Zr3Pt4 (R-3), (11-20) surface, ending in half a plane of Pt over Zr; r²SCAN; surface energy: 1.65 J/m²
Rb2PtC2 (No. 164), (10-10) surface plane, Rb-terminated, with PtC2 beneath; r²SCAN (remark: The ionisation energy lies outside the usual range, so it may be wrong); surface energy: 0.25 J/m²
Cd3ZnO4 (No. 31), (110) surface plane, Cd-terminated, with O and Cd beneath; r²SCAN; surface energy: 0.98 J/m²
AgPtF6 (P-1), (01-1) surface, ending in F over F and 2 F; r²SCAN; surface energy: 0.27 J/m²
In3VO6 (No. 148), (14-50) surface plane, terminated by O (out of InO2), with O, InO (out of InO2) and In2O3 beneath; r²SCAN; surface energy: 1.26 J/m²
Au3TaTe4 (No. 215), (110) surface plane, terminated by a half-occupied layer of Au2Te2, with AuTaTe2 beneath; r2SCAN+rVV10; surface energy: 0.56 J/m²
Ru2MnAl (No. 225), (111) surface plane, terminated by a half-occupied layer of Mn, with Ru beneath; r²SCAN; surface energy: 3.00 J/m²
Y2(CN2)3 (C2/m), (110) surface, ending in CN2 over Y; r²SCAN; surface energy: 0.74 J/m²
HgZnS2 (No. 115), (001) surface plane, terminated by a half-occupied layer of Hg, with S beneath; r²SCAN; surface energy: 0.31 J/m²
LaNiSb (No. 194), (10-10) surface plane, terminated by a half-occupied layer of La, with NiSb beneath; r²SCAN; surface energy: 1.25 J/m²
antiperovskite Mn3RhN, (110) surface plane, terminated by a half-occupied layer of Mn, with MnRhN beneath; r²SCAN; surface energy: 1.93 J/m²
Ca5Au3 (No. 140), (101) surface plane, terminated by a half-occupied layer of Ca, with Ca and Au beneath; r²SCAN; surface energy: 0.67 J/m²